| compound | space group | system | functional | remark | result |
|---|---|---|---|---|---|
| Ir(acac)3 adsorbed on the Ir(211) surface | - | acac: acetylacetonate | optB88-vdW//rev-vdW-DF2 | the same calculation in rev-vdW-DF2 missed its lab check on binding energies | harmonic Gibbs free energy of adsorption at 10 Pa and 200 °C -1.63 eV; harmonic Gibbs free energy of adsorption at 10 Pa and 300 °C -1.27 eV; harmonic Gibbs free energy of adsorption at 10 Pa and 400 °C -0.91 eV |
| Si(001)-(2×1) with SB steps having rebonded edges and H passivation away from the reaction site | - | reaction PH3(g) → PH2* + H* (dissociative adsorption) at two neighbouring rebonded atoms at a step's foot (bare Ge and bare Ge), surface cell area 4.73 nm² | r²SCAN+rVV10 | not checked against measurements | energy of adsorption before reaction, with negative values for bound states -0.95 eV; E_rxn (product vs. separated reactants) -1.99 eV |
| gaseous AlCl(NHtBu) | - | name: (tert-butylamido)chloroaluminium | B2GP-PLYP-D3(BJ)//ωB97X-D3(BJ) | not checked against measurements | vertical IP 7.90 eV; adiabatic ionization potential with rearrangement of the cation 6.57 eV; vertical first electron affinity 1.12 eV; AEA 1.61 eV; negative-ion vertical detachment energy 2.08 eV |
| O vacancy near the interface in HfO₂/SiO₂/Si(001) | - | interface 2: first SiO₂/HfO₂ interface, depth in amorphous HfO₂: 4.5 Å, nearest neighbors of site: 3 Hf | HSE06 | one site in one model | net spin magnetic moment in charge state +2 0.00 μB; R_min(Hf-Hf) across the vacancy (charge +2) 3.77 angstrom |
| W at the coincidence interface of Mo(110) with Ti-terminated TiN(111) | - | one solute atom per 0.98 nm², matched at 14:13 surface cells, rotated by 0.8°, TiN strained by 0.2% and -2.7% | RPBE | the same calculation in r2SCAN missed its lab check; an idealized interface, with no sites tried inside the TiN | Rice-Wang change in work of separation per solute atom, solute on the TiN fracture surface (negative if embrittling) 2.60 eV |
| the reaction SiHF* → SiH* + F* on Si-terminated C54-TiSi2(111) precovered with 17.6 Si per nm² | - | 1.36 nm² cell | r²SCAN+rVV10//rev-vdW-DF2 | the same calculation in rev-vdW-DF2 missed its lab check on clean surfaces' barriers; the surface itself rearranges; the layer rearranges into a lower form than its reference; an adsorbed state may be short-lived; the layer has a lower arrangement that the search missed; the search may have missed a lower arrangement of the layer | reverse reaction barrier with respect to separately adsorbed products 1.15 eV |
| free-standing single layer of 1T-ZrSe₂ with one adsorbed zirconium atom | - | - | dielectric-dependent range-separated hybrid r²SCAN | such values missed their lab check | (+2/+1) defect level above the top of the valence band 0.73 eV; (+2/+1) defect level below the bottom of the conduction band 1.09 eV; absolute (+2/+1) transition level (vacuum level = 0) -5.77 eV; (+1/0) defect level above the top of the valence band 1.02 eV; (+1/0) defect level below the bottom of the conduction band 0.80 eV; absolute (+1/0) transition level (vacuum level = 0) -5.48 eV |
| H2 adsorbed on hydroxylated wurtzite ZnO(10-10), with 3.0 terminal OH, 3.0 bridging OH and 3.0 H2O per nm² | - | coverage 0.75 per nm², intact | r²SCAN+rVV10 | not checked against measurements | ΔE_ads (negative means binding) -0.09 eV |
| adsorbate-free TiN(100) | - | ordered monolayer of the thiol C10H5F17S (R-SH → RS* + ½ H2, R = 1H,1H,2H,2H-perfluorodecyl) | BEEF-vdW on rev-vdW-DF2 geometries | this kind of calculation missed its lab check | grafting density giving the lowest per-molecule energy (of 2.8, 3.2 and 3.74) 2.80 molecules/nm² |
| cyclo[CH(Si)CHCHCHCH] ring on Ni-terminated Ni₂Si(100), δ phase, axes ordered b < a < c | - | - | rev-vdW-DF2 | - | smallest bond length between Si of the adsorbate and Ni of the surface 2.30 angstrom; shortest Si-Si bond length at the adsorbate/surface interface 2.59 angstrom; smallest bond length between C of the adsorbate and Ni of the surface 2.10 angstrom; Si-C bond length of the adsorbed species 1.97 angstrom; length of the longest C-C bond within the adsorbed species 1.52 angstrom |
| perovskite SrHfO3 with 1 Ga for Hf and 1 interstitial H in 8 formula units | - | lowest arrangement found, stress-free, space group P1, pseudocubic axes a ≤ b ≤ c | r²SCAN+rVV10 | not checked against measurements | a 4.049 angstrom; b-axis length 4.062 angstrom; cell length c 4.077 angstrom; V_cell/Z 67.04 Å^3; mean octahedron–anion–octahedron bond angle 158.0 degrees; largest absolute difference between a cell angle and 90° 0.4 degrees |
| gaseous Ge(SiH3)2⁻ | - | doublet, anion of: bis(silyl)germanium | ωB97X-D3(BJ) | - | Ge–Si interatomic distance (central atom to ligand) 2.392 angstrom; Si–Ge–Si valence angle 87 degrees |
| Y,Ti-codoped polar orthorhombic (Pca2_1) Hf₀.₅Zr₀.₅O₂ with Y on 6.25% and Ti on 3.12% of the cation sites and compensating vacancies on 1.56% of the O sites | - | fully relaxed, single Zr₁₅Hf₁₄Y₂TiO₆₃ SQS | r²SCAN+rVV10 | - | CN_eff(Ti) 5.6; mean interatomic distance from Ti to its bonded neighbors 1.988 angstrom; CN_eff(O) 3.4; mean interatomic distance from O to its bonded neighbors 2.135 angstrom |
| pristine Cu(111) | - | RuO4 adsorbed on a full inhibitor layer of pyrrole (bound by pyrrole → C4H4N* + ½ H2; 4.0 per nm²), 1.48 nm² surface unit cell | r²SCAN+rVV10 | not checked against measurements | molecular adsorption energy (negative if bound) -3.30 eV |
| amorphous MgSiO3 | - | reaction Mg-O + HF → Mg-F + H-O of one molecule with one Mg-O bond, mean over 3 typical bonds | rev-vdW-DF2 on r²SCAN+rVV10 geometries | the same calculation in r2SCAN+rVV10 missed its lab check on reaction energies; a learned potential made the glass; the search is unsure in glasses with a metal; many such bonds gave no path; at some sites the attacked bond doesn't fully break | net reaction energy E_rxn (reference: molecule in vacuum and empty glass matrix, negative values favorable) -0.13 eV |
| amorphous In-Ga oxide (In:Ga = 2:1) | - | O atom (of a hydroxyl; neighbours In at 2.08 Å (which has 4 O), In at 2.14 Å (6 O); H at 1.025 Å; 1.03 Å from the defect) at an O vacancy holding two H (charge +2; as one H on metal and a hydroxyl; the missing O was bonded to 3 In and 1 Ga; nearest metals In at 2.1 Å, Ga at 2.1 Å, In at 2.4 Å, In at 2.6 Å and In at 3.3 Å) | HSE06 ΔSCF on r²SCAN geometries | a learned potential made the glass; without the cell's charged background, about 0.2 eV higher per unit of positive charge | ΔBE(O 1s) relative to the O mean in the defect-free film 1.07 eV |
| reaction Rh(EtCp)(CO)2* → Rh(EtCp)(CO)* + CO* on Rh(111) | - | - | harmonic transition-state theory on optB88-vdW//rev-vdW-DF2 | the same calculation in rev-vdW-DF2 missed its lab check on barriers; it probably has a faster way to split | log10(k1/s⁻¹), forward step, T = 200 °C 12.6; log10(k1/s⁻¹), forward step, T = 300 °C 12.6; log10(k1/s⁻¹), forward step, T = 400 °C 12.7; log10(k_rev/s⁻¹) at 300 °C, per site at unit coverages 7.9; log10 of the reactive sticking coefficient at 300 °C 0.0 |
| gas-phase reaction SnCl3(OiPr) → SnCl2(OiPr) + Cl | - | - | CCSD(T)//PBE0-D3(BJ) | - | enthalpy of bond dissociation at 298 K 351.0 kJ/mol |
| amorphous In-Ga-Zn-O (In:Ga:Zn = 1:1:2) | - | O atom (bonded to 1 Ga and 3 Zn; 3.84 Å from the defect) at interstitial H (charge -1; as H on metal; nearest metals Zn at 1.7 Å, Zn at 1.8 Å, Ga at 2.2 Å, Zn at 2.9 Å and Zn at 3.1 Å) | HSE06 on r²SCAN geometries | such values missed their lab check; a learned potential made the glass; usually not the lowest form at this charge; includes a lasting rearrangement of the glass | nuclear quadrupole coupling constant C_Q of ¹⁷O 2.28 MHz |
| wurtzite aluminum nitride | P6₃mc | V_N-V_Al associate, charge +1, spin 1/2, about C1 symmetry, nucleus: Al with 4 N at 1.87 to 1.90 Å, 1.87 Å from the atom with the most spin | PBEsol on HSE06 geometries | the isotropic part lacks core polarization | isotropic ²⁷Al HFCC -21.0 MHz; b(²⁷Al) = (A∥ − A_iso)/2 0.72 MHz |
| Mo(110), with half a layer of O in threefold hollows (2×1) | - | surface Mo atom (bonded to O and 10 Mo, and to O of the adsorbate; 1.1 Å below the adsorbate-free surface's top heavy atom; one of 2 alike) beside reacted SiMe3(OMe) (split into C3H9Si (on O) and CH3O (on Mo)), coverage 0.89 per nm² | r²SCAN+rVV10 | other products may be lower | interatomic distance between bonded Mo and O atoms 2.08 angstrom; shortest Mo–Mo bond 2.60 angstrom; Mo-Mo bond length (max) 3.24 angstrom; surface–adsorbate Mo–O bond length 2.20 angstrom |
| ordinary Si–Si bond in the vicinity of the Si(001)/SiO₂ interface | - | 0.2 Å into the amorphous SiO2 from interface 2, total charge 0, reaction: Si-Si + H2 → Si-H + H-Si | RPBE | one path at one site in one model; not checked against measurements | EIS − E(site⁰) − E(H₂, gas) 0.68 eV; final-state energy relative to the isolated neutral site and gas-phase H₂ 1.04 eV |
| PFO* → PO* + F* on Ru(0001) | - | - | optB88-vdW//rev-vdW-DF2 | not checked against measurements | reaction energy with each species adsorbed separately 0.17 eV |
| a-Si₃N₄ with 4.3 NH₂/nm² and 4.3 NH/nm² | - | reaction Mo(CO)6 → Mo(CO)5* + CO at a full inhibitor layer of butyltrihydroxysilane (bound by Si(nBu)(OH)3 + NH2* → SiC4H11O3* + NH3; 3.4 per nm²), less one molecule per cell,, 1.16 nm² surface unit cell | ωB97M-V//r²SCAN+rVV10 | not checked against measurements; from a constrained structure, not a true saddle; its edge-sharing tetrahedra may be unusually reactive; one patch of a glass that a learned potential made; the reference layer relaxed to a lower form; the slab has a lower form | energy of the transition state with respect to the separated reactants 0.59 eV; activation barrier relative to the adsorbed state 1.47 eV; ΔETS = ETS(with inhibitor) − ETS(without inhibitor), best site on each surface 0.02 eV |
| wurtzite GaN with Y on 16.7% of the cation sites | - | (0001) film at -3% biaxial strain, one quasi-random Ga40Y8N48 cell, single domain | PBEsol | the same calculation in r2SCAN+rVV10 missed its lab check | effective piezoelectric coefficient d33,f of a clamped film along the film normal 1.99 pm/V |
| amorphous gallium zinc oxide with an atomic Ga:Zn ratio of 5:1 | - | Ga atom (neighbours O at 1.89, 1.93, 2.04 and 2.17 Å; H at 1.97 Å; nearest metal Ga at 2.72 Å; 1.76 Å from the defect) with the most spin in its sphere at an O vacancy holding one H (charge 0; as H on metal; the missing O was bonded to 2 Ga and 1 Zn; nearest metals Ga at 1.8 Å, Zn at 2.0 Å, Ga at 2.2 Å, Ga at 2.6 Å and Ga at 2.8 Å) | HSE06 on r²SCAN geometries | a learned potential made the glass; this form is never the stable one in HSE06 | s-channel spin population in the atom's projector augmented-wave sphere 0.104 electrons; p spin population ρp inside the atom's PAW sphere 0.062 electrons; on-site d spin population (PAW sphere) 0.011 electrons |
| Mg₂Pb (magnesium plumbide) | Pnma | r2SCAN-optimized geometry with lattice parameters b < a < c | PBEsol + Boltzmann transport with a constant mean free path | the same calculation in r2SCAN missed its lab check; a component's sign depends on the scattering that is assumed | ordinary RH at 295 K (H ∥ a, low-field limit, negative if electron-like) -1.14 ×10⁻¹⁰ m³/C; 295 K ordinary Hall coeff. (low field, B along b, − for electrons, + for holes) -10.3 ×10⁻¹⁰ m³/C; low-field ordinary Hall coefficient RH at 295 K for B ∥ c -2.48 ×10⁻¹⁰ m³/C; direction-averaged ordinary low-field Hall coefficient RH at 295 K (negative for electrons) -4.65 ×10⁻¹⁰ m³/C |
| amorphous indium zinc oxide with an atomic In:Zn ratio of 1:3 | - | Zn atom (bonded to 4 O; to 5 O without the defect; 2.45 Å from the defect) at an O vacancy (charge +2; the missing O was bonded to 2 In and 2 Zn; nearest metals Zn at 1.8 Å, Zn at 2.4 Å, In at 2.6 Å, Zn at 2.6 Å and In at 2.7 Å) | HSE06 on r²SCAN geometries | such values missed their lab check; a learned potential made the glass | C_Q (e²qQ/h) of ⁶⁷Zn 21.9 MHz |
| formation of [Ca(HO₂)(H₂O)₆]⁺ from [Ca(H₂O)₈]²⁺ and HO₂⁻ with release of 2 H₂O in aqueous solution | - | ligand, in any protonation state: peroxide | PBE0-D3(BJ)/SMD//B3LYP-D4 with 12 explicit outer waters | the same calculation in ωB97M-V/SMD missed its lab check; the method's mean absolute error on like measurements is 2.2 log units | log10 K_assoc at T = 25 °C 3.8 |
| CuAl₂ (copper dialuminide) | I4/mcm | interstitial S diffusion | r²SCAN+rVV10 on rescaled r²SCAN geometries | not checked against measurements | migration barrier for 3D diffusion without ZPE correction 2.13 eV; 3D diffusion barrier with r2SCAN zero-point correction 2.11 eV |
| hydroxylated monoclinic ZrO2(-111), with 4.5 bridging OH per nm² | - | O atom (in C2F3O2; bonded to C; accepting 2 H bonds from O) of reacted CF3COOH (split into C2F3O2 (on Zr) and H (on O)), coverage 0.75 per nm² | r²SCAN ΔSCF on r²SCAN+rVV10 geometries | not checked against measurements; other products may be lower | O 1s core-level shift with respect to C-bound O in gaseous CF₃COOH -2.35 eV; O 1s CLS in the initial-state approximation, relative to O bonded to C in isolated CF₃COOH molecules -0.56 eV; screening term in ΔEB(O 1s) relative to C-bound O in CF₃COOH(g) -1.79 eV |
| clean m-HfO₂(001) | - | etch step Cl2(g) → Cl (on 1 Hf and 1 O) + Cl (on 2 Hf) (Cl2 breaking its Cl-Cl bond), surface unit cell of 1.06 nm² | rev-vdW-DF2//r²SCAN+rVV10 | not checked against measurements; a barrierless path may exist; a higher saddle may lie on the way; the saddle covers only a later part of the step; the saddle may be that of another motion; the surface is metastable, as it has a lower form | Ea from the initial state of the path 0.14 eV; ETS − E_separated reactants -1.13 eV; overall barrier height, max(Ej − Ei) for state j after state i 0.14 eV |